Q: What does r2SCAN+rVV10 give for OH adsorbed on chlorinated α-Al2O3(0001), with 5.1 terminal Cl and 5.1 bridging OH per nm² (intact molecule, surface coverage 0.73 nm^-2)?
A: The Q_Bader(adsorbate), net is -0.55 e, the change in vacuum level on adsorption is -0.30 eV and the absolute value of the Hirshfeld magnetic moment on the adsorbate is 0.37 μ_B.

Task: estimate the HSE06 ΔSCF on r2SCAN+rVV10 geometries result for a C atom (in C2H5; bonded to 2 H and C, and to O of the surface) of reacted GaEt3 (split into C4H10Ga (on O) and C2H5CuO (with CuO from the slab, with no bond to the surface)) on bare, unpassivated (111) Cu₂O (θ = 0.81 nm⁻²) (remark: not checked against measurements; another termination may be more stable; the surface is metastable, as it has a lower form; includes a rearrangement of the slab; other products may be lower).
Answer: CLS of C 1s relative to C bonded to 2 H, C and Ga in triethylgallium vapour 1.49 eV

Q: What does HSE give for a P vacancy near the HfO₂/In-terminated InP(001) interface (2.0 Å into the InP from interface 2, the lower cation-terminated (001) face of InP against HfO2, at a site bonded to 4 In) (remark: one site in one model; one charge is only metastable; the defect moves or rebonds away from this site; includes a wider rearrangement of the stack; not converged with the cell's size; this method missed its lab check)?
A: The vertical trap level above E_V of InP, charge state -4 → -3 is 1.90 eV, the Franck-Condon relaxation energy in charge state -3 after the vertical transition from -4 is 0.34 eV and the total mass-weighted displacement, -3/-4 is 7.2 amu^½ Å.

Task: estimate the HSE06 on r2SCAN geometries result for a Ga atom (neighbours O at 1.88, 1.95 and 1.98 Å; nearest metal Ga at 3.16 Å; 1.7 Å from the defect) with the most spin in its sphere at an O vacancy holding one H (charge 0; as H on metal; the missing O was bonded to 3 Ga; nearest metals Ga at 1.7 Å, Ga at 2.5 Å, Ga at 2.7 Å, Ga at 3.2 Å and Ga at 3.7 Å) in am-Ga₂O₃ (remark: not checked against measurements; a learned potential made the glass; this method's Ga and In couplings were 30 to 70% too small in two measured radicals; the isotropic part lacks core polarization; this form is never the stable one in HSE06).
Answer: isotropic ⁶⁹Ga hyperfine interaction A_iso 4952 MHz, smallest-magnitude principal value of the ⁶⁹Ga hyperfine tensor 4875 MHz, principal value of A(⁶⁹Ga) with the second-largest magnitude 4875 MHz and ⁶⁹Ga HFC tensor principal value of greatest magnitude 5105 MHz

Q: What does PBEsol on HSE06 geometries give for a phosphorus–phosphorus defect pair (P_C–P_Si) in 4H-SiC (4H host, C-sublattice h site and Si-sublattice k site, +1 charge state, spin-1/2, near-Cs symmetry) (remark: this charge is never the stable one)?
A: The total net spin on carbon atoms is 0.28 electrons, the total net spin on phosphorus atoms is 0.29 electrons and the total net spin on silicon atoms is 0.43 electrons.

Task: estimate the PBE0-D3(BJ)//ωB97X-D3(BJ) result for the gas-phase oxidative addition Ir(MeC(NMe)2)(CO) + CH₃CH₂I → Ir(MeC(NMe)2)(C₂H₅)I(CO) (Me-amd: N,N'-dimethylacetamidinate) (remark: the same calculation in ωB97M-V missed its lab check on transition metals' reaction enthalpies).
Answer: 298 K reaction enthalpy -246.9 kJ mol⁻¹

Task: estimate the r²SCAN result for a Ga atom (bonded to 4 O at 1.81 to 1.83 Å) in amorphous InGaZnO_x (In/Ga/Zn molar ratio 1/3/6) (quenched sample no. 8, free of defects) (remark: such values missed their lab check; a learned potential made the glass).
Answer: C_Q(⁷¹Ga) -5.0 MHz and η (EFG) 0.53

Q: What does r2SCAN with half a core hole give for an O atom (neighbours Ga at 1.93 Å (which has 5 O), Zn at 2.03 Å (5 O), In at 2.12 Å (6 O), In at 2.28 Å (6 O)) in amorphous InGaZnO4 (cooled at 270 K/ps) (defect-free, quenched sample 5, rearranged to a lower form, 1 eV broadening, energy scale calibrated to ZnO's measured peak) (remark: not checked against measurements; a learned potential made the glass)?
A: The σ_peak (O K-edge absorption, 1st of 2 peaks) is 1.39 Mb and the σ_abs at O K-edge peak 2 of 2 is 0.86 Mb.

Q: What does HSE06 on r2SCAN geometries give for an O atom (bonded to 4 In at 2.10 to 2.27 Å) in amorphous oxide of In and Zn in the atomic ratio 5:1 (quenched sample no. 4, free of defects) (remark: such values missed their lab check; a learned potential made the glass)?
A: The C_Q(¹⁷O) is 2.60 MHz.

Q: What does HSE06 ΔSCF on r2SCAN geometries give for an O atom (neighbours Ga at 1.80 Å (which has 4 O), Zn at 1.98 Å (4 O), Ga at 2.02 Å (5 O)) in amorphous Ga-Zn oxide (Ga:Zn = 1:1) (defect-free, quenched sample 6) (remark: not checked against measurements; a learned potential made the glass)?
A: The O 1s core-level binding energy shift relative to the O average in the defect-free film is -0.59 eV.

Q: What does r²SCAN give for an In atom (bonded to 5 O at 2.06 to 2.24 Å) in amorphous In-Zn oxide (In:Zn = 1:3) (defect-free, quenched sample 6) (remark: such values missed their lab check, which had only other elements; a learned potential made the glass)?
A: The C_Q (e²qQ/h) of ¹¹⁵In is -220 MHz and the η (EFG) is 0.69.

Q: What does rev-vdW-DF2 give for an ordered monolayer of the carboxylic acid C7H5F9O2 (R-COOH → RCOO* + H*, R = 1H,1H,2H,2H-perfluorohexyl, H* on a surface anion) on bare m-HfO₂(001) surface (molecules packed at 3.79 per nm², 1 to a cell) (remark: not checked against measurements; the surface may rebuild to a lower form; includes a rearrangement of the surface)?
A: The average reaction energy per adsorbate (uncoated surface and gas as reference, negative = favourable) is -2.80 eV and the energy change per unit area on reaction of the gas with the uncoated surface (negative if energy is released) is -10.6 eV/nm².

Task: estimate the rev-vdW-DF2 result for a 6-atom zinc cluster supported on the bare (10-10) surface of wurtzite ZnO (unreacted with the surface) (remark: the same calculation in r2SCAN+rVV10 missed its lab check; a larger cell may hold a lower, longer shape).
Answer: energy of the heaped or upright form relative to the flat-lying form -0.01 eV

Task: estimate the harmonic transition-state theory on r2SCAN+rVV10//rev-vdW-DF2 result for conversion of the ring species cyclo[CH(SiH₂)CHCHCHCH]* to cyclo[CH(SiH)CHCHCHCH]* with release of H* onto Si/Ti-terminated Ti₅Si₃(0001) (remark: the same calculation in rev-vdW-DF2 missed its lab check on barriers; run without spin, with rev-vdW-DF2's change with spin added; the program warned about an electronic state; the barrier may be too low, as DFT didn't follow the whole path).
Answer: decadic logarithm of the forward rate coefficient in s⁻¹ at 200 °C 5.8, decadic logarithm of the forward rate coefficient in s⁻¹ at 300 °C 7.2, decadic logarithm of the forward rate coefficient in s⁻¹ at 400 °C 8.1 and log10 of the reverse reaction rate per site in s⁻¹ at unit coverages and 300 °C 0.3

Q: What does rev-vdW-DF2 give for the band of the C-C stretch of CH2 bonded to C and two Ru (mixed with the scissor of CH2 bonded to C and two Ru; one mode per cell) at the reacting site after the step Et* → CH2=CH2* + H* (earlier: Et is adsorbed alone) on bare Ru(0001) (1.0 nm² cell) (remark: not checked against measurements; the product may have lower forms)?
A: The absolute IR intensity A per cell (E-field perpendicular to the surface) is 1.2 km/mol.

Q: What does r²SCAN give for a Ga atom (bonded to 5 O; to 4 O without the defect; 3.98 Å from the defect) at an O vacancy holding one H (charge -1; as H on metal; the missing O was bonded to 2 In, 1 Ga and 1 Zn; nearest metals Zn at 1.8 Å, Ga at 2.0 Å, In at 2.2 Å, In at 2.6 Å and In at 3.3 Å) in amorphous InGaZnO_x (In/Ga/Zn molar ratio 3/2/1) (remark: not checked against measurements; a learned potential made the glass; it may ionize in a larger cell; metals trap two of the electrons, and in HSE06 such forms are almost never as stable as charge +1; includes a lasting rearrangement of the glass; without the cell's charged background, about 0.2 eV higher per unit of positive charge; with the core hole its sign may differ)?
A: The initial-state ΔBE(Ga 1s) vs. the Ga mean in the defect-free film is 0.32 eV and the ΔE_B(Ga 1s, initial state) with respect to the same site in the defect-free cell is 0.11 eV.